We ran SevenNet-0+D3(BJ) (machine-learned potential) on Sb₂SeTe₂ [R3̄m] and found that its heat of formation is -0.19 eV per atom.
When GeSi₈Sn [P1] is calculated with PBEsol, the heat of formation is 0.04 eV per atom.
We ran PBE+D3(BJ) on tungsten tin molybdenum sulfide (W₄Sn₃MoS₁₆) [P6̄m2] and found that its heat of formation is -0.55 eV per atom.
When scandium aluminum indium nitride (Sc₆AlIn₃N₁₀) [Amm2] is calculated with revPBE (remark: doubtful: it includes the strain energy of another functional's geometry), the heat of formation is -0.95 eV per atom.
We ran revPBE on yttrium lutetium oxide (YLuO₃) [P3m1] (remark: doubtful: it includes the strain energy of another functional's geometry) and found that its heat of formation is -3.38 eV per atom.
We ran PBEsol on Cd2Hg2MgZn3Se8 [Cm] (remark: doubtful: it includes the strain energy of another functional's geometry) and found that its heat of formation is -0.57 eV per atom.
We ran LDA on Ge₂SiSn [C2/m] (remark: doubtful: it includes the strain energy of another functional's geometry) and found that its heat of formation is 0.08 eV per atom.
When Ti8V2C3N3 [P3m1] is calculated with PBE, the heat of formation is -0.97 eV per atom.
When As₅SbSr₃Zn₆ [P31m] is calculated with PBEsol, the heat of formation is -0.61 eV per atom.
We ran rev-vdW-DF2 on Pb₂S₃SeSn₂ [Fmm2] (remark: doubtful: it includes the strain energy of another functional's geometry) and found that its heat of formation is -0.58 eV per atom.
We ran PBEsol on scandium indium aluminum nitride (Sc₃InAlN₅) [Cm] and found that its heat of formation is -1.41 eV per atom.
We ran SevenNet-l3i5 (machine-learned potential) on a sheet of MoTe2 [P21/m] (1 layer) (remark: doubtful: it includes the strain energy of another functional's geometry) and found that its heat of formation is -0.28 eV per atom.
We ran PBE+D3(BJ) on a two-dimensional (2D) nanosheet of Ge₂SiTe₂Zn [R3m] (1 ML) and found that its heat of formation is 0.15 eV per atom.
We ran PW91 on zinc manganese selenide (ZnMn₂Se₄) [Fd3̄m] (remark: doubtful: it includes the strain energy of another functional's geometry) and found that its heat of formation is -0.48 eV per atom.
We ran PBEsol on Ta2Cr3NbC6 [Pmmm] and found that its heat of formation is -0.19 eV per atom.
We ran PBEsol on TiCoSi [Pnma] and found that its heat of formation is -0.89 eV per atom.
When Ti3CN2 [P-3m1] is calculated with optB88-vdW (remark: doubtful: it includes the strain energy of another functional's geometry), the heat of formation is -1.70 eV per atom.
We ran r²SCAN on GeNa₈O₆Sn [P1] (remark: doubtful: it includes the strain energy of another functional's geometry) and found that its heat of formation is -1.60 eV per atom.
When intermetallic Ta₂NbMo₄ [Fmm2] is calculated with PBE, the heat of formation is -0.07 eV per atom.
When AsB [Fmm2] is calculated with rVV10, the heat of formation is 0.41 eV per atom.
We ran PBEsol on tantalum vanadium oxide (TaVO₅) [P2₁/m] and found that its heat of formation is -2.59 eV per atom.
When Ge₄N₈SiSn [I4̄] is calculated with PBE (remark: doubtful), the heat of formation is 0.00 eV per atom.
When intermetallic Pd₃Ag₂CuSn₂ [Pmm2] is calculated with PET-OMAD-S (machine-learned potential), the heat of formation is -0.26 eV per atom.
We ran PET-MAD-S 1.6 (machine-learned potential) on NbSeTe [P-3m1] (remark: doubtful: it includes the strain energy of another functional's geometry) and found that its heat of formation is -0.74 eV per atom.
When tungsten molybdenum nitride (WMoN₂) [Pmm2] is calculated with LDA (remark: doubtful: it includes the strain energy of another functional's geometry), the heat of formation is -0.85 eV per atom.
We ran PET-MAD-S 1.6 (machine-learned potential) on scandium silver germanide (ScAgGe) [P6̄2m] and found that its heat of formation is -0.61 eV per atom.
When Mo₂SeTe₇W₂ [Pm] is calculated with rev-vdW-DF2, the heat of formation is -0.21 eV per atom.
When InGaAl10As12 [Amm2] is calculated with r²SCAN, the heat of formation is -0.59 eV per atom.
When titanium nickel germanide (TiNiGe) [Pnma] is calculated with PBEsol, the heat of formation is -0.75 eV per atom.
We ran RPBE on tarbuttite (HO₅PZn₂) (remark: doubtful: it includes the strain energy of another functional's geometry) and found that its heat of formation is -1.57 eV per atom.
We ran MACE-MPA-0 (machine-learned potential) on FeCo3 [Fm-3m] and found that its heat of formation is 0.03 eV per atom.
We ran PET-MAD-S 1.6+D3(BJ) (machine-learned potential) on a two-dimensional (2D) nanosheet of Sb₂Se₃ [Pnma] (1 ML) and found that its heat of formation is -0.18 eV per atom.